Computed values

AgSnN (space group P63mc) by DFT-PBEsol (remark: doubtful) -> DOS within ~0.2 eV of E_F 0.045 states/eV per atom
NaAgHgO2 (space group I4mm) by DFT-PBE -> DOS within ~0.2 eV of E_F 0.113 states/eV per atom
Ag2CdTl (space group Pmm2) by DFT (LDA) -> DOS within ~0.2 eV of E_F 0.304 states/eV per atom, average electron speed at the Fermi level 10.04 10⁵ m/s
HfAlC2 (space group R-3m) by PW91 -> DOS within ~0.2 eV of E_F 0.527 states/eV per atom, average electron speed at the Fermi level 4.585 10⁵ m/s
V2Ir3Cu3 (space group P-4m2) by BLYP -> DOS within ~0.2 eV of E_F 0.844 states/eV per atom, electron spin polarization in an energy window around E_F 50.23 %, maximum local spin moment 1.078 μB
K2CoNiF6 (space group P4/mmm) by DFT-PBEsol (remark: doubtful: the run may have ended in a false, metastable or unconverged electronic or spin state) -> DOS within ~0.2 eV of E_F 0.776 states/eV per atom, electron spin polarization in an energy window around E_F -66.18 %, maximum local spin moment 2.617 μB
Si5C3Ge2 (space group Imm2), +3% biaxial strain in (001), no Poisson relaxation by SCAN -> DOS within ~0.2 eV of E_F 0.079 states/eV per atom
WTiTe4 (space group Cm) by DFT-r2SCAN -> DOS within ~0.2 eV of E_F 0.492 states/eV per atom
MnBi (space group P63/mmc), -1.5% isotropic strain within the (11-20) plane by DFT (LDA) (remark: doubtful) -> DOS within ~0.2 eV of E_F 0.904 states/eV per atom
Ag (space group R-3m), at a pressure of 4 GPa by MS2 -> DOS within ~0.2 eV of E_F 0.275 states/eV per atom, average electron speed at the Fermi level 12.99 10⁵ m/s
CoAgAl (space group I4mm) by MS2 -> DOS within ~0.2 eV of E_F 0.439 states/eV per atom, average electron speed at the Fermi level 4.656 10⁵ m/s
CuAlO2 (space group P3m1) by PBE+D3 (remark: doubtful) -> DOS within ~0.2 eV of E_F 0.242 states/eV per atom
ScAu2NiO4 (space group P-3m1) by DFT-r2SCAN (remark: not the ground state) -> DOS within ~0.2 eV of E_F 0.341 states/eV per atom, electron spin polarization in an energy window around E_F 80.99 %, maximum local spin moment 1.227 μB
rock-salt LaSb (space group Fm-3m) by vdW-DF2 (remark: doubtful) -> DOS within ~0.2 eV of E_F 0.095 states/eV per atom
PtGe (space group P213), on the lattice of CoGe by DFT-r2SCAN -> DOS within ~0.2 eV of E_F 0.387 states/eV per atom
cubic double perovskite Ba2CaOsO6, +1% isotropic strain within the (111) plane by DFT-PBE (remark: not the ground state) -> DOS within ~0.2 eV of E_F 0.482 states/eV per atom, electron spin polarization in an energy window around E_F 77.45 %, maximum local spin moment 1.162 μB